Calculated properties

At the r2SCAN level, Hf₂MnZn (space group P4/mmm) shows a lightness (L*) of 76, a redness (a*) of 3, a colour coordinate b* of 3 and a CIELAB chroma of 4.

At the HSE06 level, Rb₃La₂NdTe₆ (space group C2/m) (remark: 4f levels left out) shows a calculated VBM–CBM gap of 2.13 eV.

According to r²SCAN+rVV10, barium disulfide (space group C2/c) has a dNN(S–S) of 2.11 Å and a shortest Ba–S bond length of 3.15 Å.

At the r²SCAN shifted to the HSE06 gap level, LiCuMgF₆ (space group P4₂nm) shows a refractive index in the long-wavelength limit of 1.59, a high-frequency dielectric constant ε∞ of 2.52, a n(589 nm) of 1.63, a long-wavelength birefringence of 0.045, a birefringence (λ = 589 nm) of 0.049 and an Abbe number (νd) of 19.

At the r²SCAN+rVV10 shifted to the HSE06 gap level, lead sesquioxide (space group Cmcm) shows a refractive index at 589 nm for light polarized along a of 2.79, an index of refraction for b-polarized light (589 nm) of 2.88 and a real part of the refractive index for E ∥ c at 589 nm of 2.75.

According to r2SCAN, Ca₂Mg₅As₃N₂ (space group I4/mmm) has an ε1 at 633 nm of 4.7 and an imaginary part of the dielectric function at 633 nm of 0.74.

At the r2SCAN level, Ti₃NbPt₁₂ (space group P4/mmm) shows a ρ × λ (worst axis) of 38.3 ×10⁻¹⁶ Ω m².

At the r²SCAN+U+rVV10 level, C₄H₂₀Cl₄CoN₂O₄ (space group P1̄) shows a shortest H–O bond length of 0.98 Å, a shortest N–H bond length of 1.03 Å, a shortest H–C bond length of 1.09 Å, a shortest Co–O bond length of 2.07 Å and a shortest H–Cl bond length of 2.12 Å.

At the r2SCAN level, CaCu2F6 (space group I4/mmm) shows a V/N of 12.2 Å³/atom.

According to r²SCAN+U, CaNi₂O₄ (space group Pbcm) has a Curie temp. of 55 K, a mean-field transition temperature TMF of 83 K, a TCW of 83 K, a total magnon bandwidth W_mag of 88 meV, a spin wave stiffness parameter Dsw of 77 meV Å² and an exchange constant A of 0.88 pJ/m.

According to r²SCAN+rVV10, ordered RbGdTe₀.₅S₁.₅ (space group P3m1) has a V/N of 29.7 Å³/atom.

According to r2SCAN, BaTa(PO4)2 (space group C2/m) has a shortest P–O bond length of 1.51 Å, a shortest Ta–O bond length of 1.95 Å and a shortest Ba–O bond length of 2.79 Å.

According to r2SCAN, Sc₂Zn₁₅Al₂ (space group R3̄m) has a 450 nm reflectance of 68 %, a 550 nm reflectance of 62 %, a 633 nm reflectance of 61 % and a 650 nm reflectance of 61 %.

According to r²SCAN+rVV10, C₂₀H₁₃Br₂P (space group P1̄) has a shortest C–H bond length of 1.08 Å, a dNN(C–C) of 1.35 Å, a shortest C–P bond length of 1.81 Å and a shortest C–Br bond length of 1.90 Å.

At the r2SCAN level, LaRhIrGe₂ (space group I4̄m2) shows an ε2^inter(0.5 eV) of 29, an ε2^inter(0.75 eV) of 26, an ε2^inter(1 eV) of 25, an ε2^inter(1.25 eV) of 20, an ε2^inter(1.5 eV) of 16 and an ε2^inter(2 eV) of 16.

At the r2SCAN level, Sc₂Ru₂C₃ (space group C2/m) shows a V/N of 12.6 Å³/atom.